Relaxed structures from a DFT study of Al on Si's site in ZrSiO4 (I41/amd)

They can include metastable forms and reference structures, such as a clean host or a free molecule. Learned potentials proposed many of the starting structures, and made any amorphous part.

The perfect supercell (120 O, 30 Si and 30 Zr atoms), relaxed in HISS:
180
Lattice="-9.9342 3.3114 -8.982 3.3114 9.9342 8.982 9.9342 -3.3114 -8.982" pbc="T T T"
O 0 0.444 -16.793
Si 0 1.656 -15.719
O -1.212 1.656 -14.644
O 1.212 1.656 -14.644
Zr -3.311 1.656 -14.222
O 3.311 -0.444 -13.799
O 0 3.755 -13.147
Zr 0 1.656 -12.725
O -4.524 1.656 -12.302
O -2.099 1.656 -12.302
O 2.099 1.656 -12.302
O 2.099 4.967 -11.65
Zr 6.623 -1.656 -11.228
Si -3.311 1.656 -11.228
Si 3.311 1.656 -11.228
Zr 0 4.967 -11.228
O 0 0.443 -10.805
O -6.623 2.868 -10.805
O 0 2.868 -10.805
O 3.311 0.443 -10.153
O -3.311 2.868 -10.153
O 3.311 2.868 -10.153
O 3.311 7.066 -10.153
Si 0 1.656 -9.731
Si 6.623 1.656 -9.731
Zr -3.311 4.967 -9.731
Zr 3.311 4.967 -9.731
O 5.411 -1.656 -9.308
O 7.835 -1.656 -9.308
O -5.411 4.967 -9.308
O -1.212 4.967 -9.308
O 1.212 4.967 -9.308
O 5.411 4.967 -9.308
O -1.212 1.656 -8.656
O 1.212 1.656 -8.656
O 5.411 1.656 -8.656
O 1.212 8.278 -8.656
Si 6.623 -1.656 -8.234
Zr -3.311 1.656 -8.234
Zr 3.311 1.656 -8.234
Si -6.623 4.967 -8.234
Si 0 4.967 -8.234
Zr 3.311 8.278 -8.234
O 3.311 -0.443 -7.811
O -3.311 3.755 -7.811
O 3.311 3.755 -7.811
O -3.311 6.179 -7.811
O 3.311 6.179 -7.811
O 6.623 -0.444 -7.159
O -6.623 3.755 -7.159
O 0 3.755 -7.159
O 6.623 3.755 -7.159
O -6.623 6.179 -7.159
O 0 6.179 -7.159
O 6.623 6.179 -7.159
Zr 0 1.656 -6.737
Zr 6.623 1.656 -6.737
Si -3.311 4.967 -6.737
Si 3.311 4.967 -6.737
Zr 0 8.278 -6.737
O -4.524 1.656 -6.314
O -2.099 1.656 -6.314
O 2.099 1.656 -6.314
O 4.524 1.656 -6.314
O 8.722 1.656 -6.314
O -4.524 8.278 -6.314
O -2.099 8.278 -6.314
O 2.099 8.278 -6.314
O 4.524 8.278 -6.314
O -4.524 4.967 -5.662
O -2.099 4.967 -5.662
O 2.099 4.967 -5.662
O 4.524 4.967 -5.662
O 8.722 4.967 -5.662
Si -3.311 1.656 -5.24
Si 3.311 1.656 -5.24
Si 9.934 1.656 -5.24
Zr -6.623 4.967 -5.24
Zr 0 4.967 -5.24
Zr 6.623 4.967 -5.24
Si -3.311 8.278 -5.24
Si 3.311 8.278 -5.24
O 0 0.443 -4.817
O 6.623 0.443 -4.817
O 0 2.868 -4.817
O 6.623 2.868 -4.817
O -6.623 7.066 -4.817
O 0 7.066 -4.817
O 6.623 7.066 -4.817
O 0 9.491 -4.817
O 3.311 0.443 -4.165
O -3.311 2.868 -4.165
O 3.311 2.868 -4.165
O 9.934 2.868 -4.165
O -3.311 7.066 -4.165
O 3.311 7.066 -4.165
O -3.311 9.491 -4.165
O 3.311 9.491 -4.165
Si 0 1.656 -3.743
Si 6.623 1.656 -3.743
Zr -3.311 4.967 -3.743
Zr 3.311 4.967 -3.743
Zr 9.934 4.967 -3.743
Si -6.623 8.278 -3.743
Si 0 8.278 -3.743
Si 6.623 8.278 -3.743
O -5.411 4.967 -3.32
O -1.212 4.967 -3.32
O 1.212 4.967 -3.32
O 5.411 4.967 -3.32
O 7.835 4.967 -3.32
O -1.212 1.656 -2.668
O 1.212 1.656 -2.668
O 5.411 1.656 -2.668
O 7.835 1.656 -2.668
O -5.411 8.279 -2.668
O -1.212 8.278 -2.668
O 1.212 8.279 -2.668
O 5.411 8.278 -2.668
O 7.835 8.278 -2.668
Zr 3.311 1.656 -2.246
Si 0 4.967 -2.246
Si 6.623 4.967 -2.246
Zr -3.311 8.278 -2.246
Zr 3.311 8.278 -2.246
O -3.311 3.755 -1.823
O 3.311 3.755 -1.823
O 9.934 3.755 -1.823
O -3.311 6.179 -1.823
O 3.311 6.179 -1.823
O 9.934 6.179 -1.823
O -3.311 10.378 -1.823
O 0 3.755 -1.171
O 6.623 3.755 -1.171
O 0 6.179 -1.171
O 6.623 6.179 -1.171
O 0 10.378 -1.171
Zr 0 1.656 -0.748
Si 3.311 4.967 -0.748
Si 9.934 4.967 -0.748
Zr 0 8.278 -0.748
Zr 6.623 8.278 -0.748
Si -3.311 11.59 -0.748
O 2.099 1.656 -0.326
O -2.099 8.279 -0.326
O 2.099 8.278 -0.326
O 4.524 8.278 -0.326
O -2.099 4.967 0.326
O 2.099 4.967 0.326
O 4.524 4.967 0.326
O 8.722 4.967 0.326
O -4.524 11.59 0.326
O -2.099 11.59 0.326
Zr 0 4.967 0.749
Zr 6.623 4.967 0.749
Si -3.311 8.278 0.749
Si 3.311 8.278 0.749
O 0 2.868 1.171
O 0 7.066 1.171
O 6.623 7.066 1.171
O 0 9.491 1.171
O 3.311 7.066 1.823
O 9.934 7.066 1.823
O 3.311 9.491 1.823
Zr 3.311 4.967 2.246
Si 0 8.278 2.246
Si 6.623 8.278 2.246
Zr -3.311 11.59 2.246
O 1.212 4.967 2.668
O 1.212 8.278 3.32
O 5.411 8.278 3.32
O 7.835 8.278 3.32
Zr 3.311 8.278 3.743
O 3.311 6.179 4.165
O 0 10.378 4.817
Zr 6.623 8.278 5.24
O 2.099 8.278 5.662
O 4.524 8.278 5.662
Si 3.311 8.278 6.737
O 3.311 9.491 7.811

The perfect supercell (120 O, 30 Si and 30 Zr atoms), relaxed in r2SCAN:
180
Lattice="-9.9342 3.3114 -8.982 3.3114 9.9342 8.982 9.9342 -3.3114 -8.982" pbc="T T T"
O 0 0.437 -16.791
Si 0 1.656 -15.719
O -1.218 1.656 -14.646
O 1.218 1.656 -14.646
Zr -3.311 1.656 -14.222
O 3.311 -0.437 -13.797
O 0 3.749 -13.149
Zr 0 1.656 -12.725
O -4.53 1.656 -12.3
O -2.093 1.656 -12.3
O 2.093 1.656 -12.3
O 2.093 4.967 -11.652
Zr 6.623 -1.656 -11.228
Si -3.311 1.656 -11.228
Si 3.311 1.656 -11.228
Zr 0 4.967 -11.228
O 0 0.437 -10.803
O -6.623 2.874 -10.803
O 0 2.874 -10.803
O 3.311 0.437 -10.155
O -3.311 2.874 -10.155
O 3.311 2.874 -10.155
O 3.311 7.06 -10.155
Si 0 1.656 -9.731
Si 6.623 1.656 -9.731
Zr -3.311 4.967 -9.731
Zr 3.311 4.967 -9.731
O 5.404 -1.656 -9.306
O 7.841 -1.656 -9.306
O -5.404 4.967 -9.306
O -1.218 4.967 -9.306
O 1.218 4.967 -9.306
O 5.404 4.967 -9.306
O -1.218 1.656 -8.658
O 1.218 1.656 -8.658
O 5.404 1.656 -8.658
O 1.218 8.278 -8.658
Si 6.623 -1.656 -8.234
Zr -3.311 1.656 -8.234
Zr 3.311 1.656 -8.234
Si -6.623 4.967 -8.234
Si 0 4.967 -8.234
Zr 3.311 8.278 -8.234
O 3.311 -0.437 -7.809
O -3.311 3.749 -7.809
O 3.311 3.749 -7.809
O -3.311 6.186 -7.809
O 3.311 6.186 -7.809
O 6.623 -0.437 -7.161
O -6.623 3.749 -7.161
O 0 3.749 -7.161
O 6.623 3.749 -7.161
O -6.623 6.186 -7.161
O 0 6.186 -7.161
O 6.623 6.186 -7.161
Zr 0 1.656 -6.737
Zr 6.623 1.656 -6.737
Si -3.311 4.967 -6.737
Si 3.311 4.967 -6.737
Zr 0 8.278 -6.737
O -4.53 1.656 -6.312
O -2.093 1.656 -6.312
O 2.093 1.656 -6.312
O 4.53 1.656 -6.312
O 8.716 1.656 -6.312
O -4.53 8.278 -6.312
O -2.093 8.278 -6.312
O 2.093 8.278 -6.312
O 4.53 8.278 -6.312
O -4.53 4.967 -5.664
O -2.093 4.967 -5.664
O 2.093 4.967 -5.664
O 4.53 4.967 -5.664
O 8.716 4.967 -5.664
Si -3.311 1.656 -5.24
Si 3.311 1.656 -5.24
Si 9.934 1.656 -5.24
Zr -6.623 4.967 -5.24
Zr 0 4.967 -5.24
Zr 6.623 4.967 -5.24
Si -3.311 8.278 -5.24
Si 3.311 8.278 -5.24
O 0 0.437 -4.815
O 6.623 0.437 -4.815
O 0 2.874 -4.815
O 6.623 2.874 -4.815
O -6.623 7.06 -4.815
O 0 7.06 -4.815
O 6.623 7.06 -4.815
O 0 9.497 -4.815
O 3.311 0.437 -4.167
O -3.311 2.874 -4.167
O 3.311 2.874 -4.167
O 9.934 2.874 -4.167
O -3.311 7.06 -4.167
O 3.311 7.06 -4.167
O -3.311 9.497 -4.167
O 3.311 9.497 -4.167
Si 0 1.656 -3.743
Si 6.623 1.656 -3.743
Zr -3.311 4.967 -3.743
Zr 3.311 4.967 -3.743
Zr 9.934 4.967 -3.743
Si -6.623 8.278 -3.743
Si 0 8.278 -3.743
Si 6.623 8.278 -3.743
O -5.404 4.967 -3.318
O -1.218 4.967 -3.318
O 1.218 4.967 -3.318
O 5.404 4.967 -3.318
O 7.841 4.967 -3.318
O -1.218 1.656 -2.67
O 1.218 1.656 -2.67
O 5.404 1.656 -2.67
O 7.841 1.656 -2.67
O -5.404 8.278 -2.67
O -1.218 8.278 -2.67
O 1.218 8.278 -2.67
O 5.404 8.278 -2.67
O 7.841 8.278 -2.67
Zr 3.311 1.656 -2.246
Si 0 4.967 -2.246
Si 6.623 4.967 -2.246
Zr -3.311 8.278 -2.246
Zr 3.311 8.278 -2.246
O -3.311 3.749 -1.821
O 3.311 3.749 -1.821
O 9.934 3.749 -1.821
O -3.311 6.186 -1.821
O 3.311 6.186 -1.821
O 9.934 6.186 -1.821
O -3.311 10.371 -1.821
O 0 3.749 -1.173
O 6.623 3.749 -1.173
O 0 6.186 -1.173
O 6.623 6.186 -1.173
O 0 10.371 -1.173
Zr 0 1.656 -0.748
Si 3.311 4.967 -0.748
Si 9.934 4.967 -0.748
Zr 0 8.278 -0.748
Zr 6.623 8.278 -0.748
Si -3.311 11.59 -0.748
O 2.093 1.656 -0.324
O -2.093 8.278 -0.324
O 2.093 8.278 -0.324
O 4.53 8.278 -0.324
O -2.093 4.967 0.324
O 2.093 4.967 0.324
O 4.53 4.967 0.324
O 8.716 4.967 0.324
O -4.53 11.59 0.324
O -2.093 11.59 0.324
Zr 0 4.967 0.749
Zr 6.623 4.967 0.749
Si -3.311 8.278 0.749
Si 3.311 8.278 0.749
O 0 2.874 1.173
O 0 7.06 1.173
O 6.623 7.06 1.173
O 0 9.497 1.173
O 3.311 7.06 1.821
O 9.934 7.06 1.821
O 3.311 9.497 1.821
Zr 3.311 4.967 2.246
Si 0 8.278 2.246
Si 6.623 8.278 2.246
Zr -3.311 11.59 2.246
O 1.218 4.967 2.67
O 1.218 8.278 3.318
O 5.404 8.278 3.318
O 7.841 8.278 3.318
Zr 3.311 8.278 3.743
O 3.311 6.186 4.167
O 0 10.371 4.815
Zr 6.623 8.278 5.24
O 2.093 8.278 5.664
O 4.53 8.278 5.664
Si 3.311 8.278 6.737
O 3.311 9.497 7.809

A periodic cell (1 Al, 120 O, 29 Si and 30 Zr atoms, charge -1), relaxed in HSE06:
180
Lattice="-9.9342 3.3114 -8.982 3.3114 9.9342 8.982 9.9342 -3.3114 -8.982" pbc="T T T"
O 0.002 0.444 -16.803
Si 0.005 1.659 -15.725
O -1.208 1.665 -14.651
O 1.22 1.655 -14.648
Zr -3.311 1.614 -14.255
O 3.309 -0.44 -13.803
O 0.001 3.749 -13.148
Zr -0.007 1.647 -12.727
O -4.53 1.646 -12.305
O -2.093 1.646 -12.306
O 2.096 1.657 -12.309
O 2.095 4.965 -11.656
Zr 6.621 -1.652 -11.238
Si -3.312 1.654 -11.234
Si 3.311 1.655 -11.232
Zr 0.001 4.962 -11.238
O 0.009 0.444 -10.803
O -6.623 2.875 -10.805
O -0.001 2.869 -10.813
O 3.311 0.441 -10.154
O -3.313 2.876 -10.161
O 3.311 2.869 -10.154
O 3.313 7.063 -10.153
Si 0.002 1.658 -9.73
Si 6.621 1.652 -9.73
Zr -3.311 4.963 -9.738
Zr 3.32 4.965 -9.741
O 5.404 -1.638 -9.334
O 7.839 -1.638 -9.333
O -1.216 4.948 -9.333
O 1.219 4.948 -9.334
O -5.408 4.966 -9.312
O 5.401 4.965 -9.295
O -1.213 1.657 -8.652
O 1.218 1.658 -8.654
O 5.405 1.651 -8.654
O 1.223 8.279 -8.668
Si 6.62 -1.642 -8.26
Si 0.002 4.952 -8.26
Zr -3.312 1.649 -8.24
Zr 3.311 1.655 -8.235
Si -6.623 4.966 -8.235
Zr 3.305 8.278 -8.231
O 3.308 -0.438 -7.817
O -3.317 3.748 -7.821
O 3.315 3.748 -7.817
O -3.314 6.177 -7.821
O 3.313 6.179 -7.818
O 6.622 -0.434 -7.176
O 0.001 3.744 -7.176
O -6.623 3.751 -7.158
O -6.623 6.181 -7.158
O 0.001 6.177 -7.213
O 6.604 3.747 -7.137
O 6.604 6.182 -7.138
Zr 6.622 1.647 -6.73
Zr 0.001 1.663 -6.73
Si -3.317 4.962 -6.743
Si 3.314 4.964 -6.741
Zr 0 8.278 -6.723
O -4.53 1.658 -6.316
O -2.097 1.657 -6.318
O 2.098 1.655 -6.316
O 4.525 1.655 -6.317
O 8.719 1.653 -6.318
O -4.533 8.276 -6.309
O -2.113 8.277 -6.333
O 2.113 8.278 -6.333
O 4.532 8.28 -6.309
O -4.532 4.966 -5.666
O -2.103 4.956 -5.669
O 2.1 4.957 -5.668
O 4.525 4.967 -5.658
O 8.718 4.966 -5.657
Zr -0.001 5.007 -5.273
Si -3.312 1.657 -5.243
Si 3.311 1.655 -5.238
Si 9.935 1.653 -5.243
Zr -6.623 4.966 -5.241
Zr 6.619 4.965 -5.233
Si -3.311 8.278 -5.236
Si 3.31 8.278 -5.236
O 0 7.017 -4.93
O 0 9.538 -4.931
O 0.001 0.439 -4.814
O 6.62 0.439 -4.827
O 0.003 2.87 -4.827
O 6.621 2.871 -4.814
O -6.62 7.061 -4.821
O 6.621 7.063 -4.816
O 3.31 0.439 -4.162
O -3.313 2.872 -4.166
O 3.313 2.87 -4.162
O 9.934 2.87 -4.167
O -3.303 7.059 -4.165
O 3.302 7.059 -4.164
O -3.303 9.496 -4.164
O 3.303 9.496 -4.165
Si 6.621 1.647 -3.748
Si 0.002 1.663 -3.748
Zr -3.304 4.975 -3.745
Zr 3.303 4.973 -3.744
Zr 9.934 4.966 -3.744
Si -6.615 8.276 -3.741
Al 0 8.278 -3.744
Si 6.615 8.28 -3.741
O -5.407 4.965 -3.327
O -1.218 4.975 -3.324
O 1.219 4.975 -3.323
O 5.406 4.965 -3.323
O 7.838 4.967 -3.321
O -1.215 1.656 -2.673
O 1.216 1.658 -2.668
O 5.406 1.652 -2.667
O 7.837 1.653 -2.673
O -5.407 8.275 -2.662
O 5.407 8.28 -2.662
O 7.839 8.279 -2.674
O -1.261 8.278 -2.558
O 1.261 8.277 -2.558
Si 0 4.967 -2.252
Zr 3.311 1.655 -2.248
Si 6.621 4.965 -2.245
Zr -3.271 8.278 -2.216
Zr 3.271 8.277 -2.215
O 3.311 3.746 -1.823
O -3.31 3.752 -1.831
O 9.934 3.75 -1.831
O -3.321 6.178 -1.821
O 3.322 6.174 -1.819
O 9.934 6.182 -1.831
O -3.322 10.381 -1.819
O 0.002 3.745 -1.179
O 6.62 3.748 -1.173
O 0 6.165 -1.155
O 6.621 6.181 -1.171
O 0 10.391 -1.155
Zr 0 1.658 -0.756
Si 9.934 4.966 -0.751
Zr 0 8.278 -0.766
Zr 6.614 8.278 -0.759
Si 3.315 4.961 -0.745
Si -3.316 11.594 -0.745
O 2.096 1.655 -0.33
O -2.101 8.277 -0.275
O 2.101 8.278 -0.275
O 4.533 8.279 -0.313
O -2.099 4.965 0.33
O 2.101 4.964 0.333
O 4.53 4.961 0.333
O 8.711 4.965 0.314
O -4.53 11.594 0.333
O -2.101 11.591 0.333
Zr 0 4.972 0.742
Zr 6.629 4.966 0.751
Si -3.326 8.275 0.771
Si 3.326 8.28 0.771
O 0.005 2.873 1.161
O 0.001 7.055 1.18
O 6.621 7.065 1.164
O -0.001 9.5 1.18
O 3.33 7.062 1.844
O 9.933 7.067 1.769
O 3.33 9.497 1.845
Zr 3.315 4.966 2.249
Si 0 8.278 2.244
Si 6.62 8.28 2.241
Zr -3.315 11.589 2.25
O 1.218 4.963 2.666
O 1.216 8.278 3.325
O 5.409 8.277 3.324
O 7.834 8.287 3.314
Zr 3.315 8.279 3.749
O 3.313 6.181 4.166
O 0.001 10.374 4.815
Zr 6.631 8.271 5.238
O 2.096 8.277 5.661
O 4.528 8.279 5.659
Si 3.313 8.278 6.737
O 3.314 9.496 7.809
